Computed values

We ran HSE06 hybrid DFT on CaCoSb2 (P4/nmm) (under 2 GPa) and found that its magnetic moment is 0.45 μB/atom.
We ran PET-OMat-S (machine-learned potential) on MgMnPd6 (I4mm) and found that its lowest optical phonon at the zone centre (negative if imaginary) is 91.29 cm⁻¹.
We ran r2SCAN+D3(BJ) on C2H7N3O2 (P-1) (under biaxial strain of +2.4% in the (010) plane) (remark: doubtful: two programs disagree under rVV10) and found that its hole mass (harmonic mean over directions) is 3.789 m_e.
We ran PBEsol+D3(BJ) on AgCu2Br4 (P-42m) (at 1 GPa) and found that its density of states within about 0.2 eV of the Fermi level is 0.933 states/eV per atom.
When Sr2AuP (R3m) (on the lattice of Ba2AuP) is calculated with r2SCAN meta-GGA, the bulk modulus is 16 GPa.
We ran HSE06 hybrid DFT on ZrTiFe2Ir2Ga2 (P-4m2) (remark: doubtful: it includes the strain energy of another functional's geometry) and found that its formation energy is -0.56 eV/atom.
When TiMo5Al2 (P-4m2) is calculated with HSE06 hybrid DFT, the density of states within about 0.2 eV of the Fermi level is 0.389 states/eV per atom, the shear modulus (Hill average) is 118.1 GPa, the Young's modulus (Hill average) is 301.6 GPa, the elastic constant C11 is 441.1 GPa, the elastic constant C12 is 115.2 GPa and the elastic constant C13 is 123.4 GPa.
We ran DFT (PBEsol) on PtNi3Si4 (Cmc21) and found that its density of states within about 0.4 eV of the Fermi level is 0.285 states/eV per atom.
We ran CHGNet 0.3.0 (machine-learned potential) on CaCu6As2 (P4/mmm) (remark: doubtful: it relaxed to a cell whose proportions differ from the given one's by over 8%) and found that its volume is 15.3 Å³/atom.
We ran r2SCAN meta-GGA on Sb2AlP2As (I4/mmm) and found that its bulk modulus is 84 GPa.
We ran DFT (PBEsol) on YScSe2O6F2 (Pm) (under biaxial strain of -0.8% in the (010) plane) and found that its volume is 15.1 Å³/atom.
When Pt3AuSi6 (R-3m) is calculated with BEEF-vdW, the volume is 17.0 Å³/atom.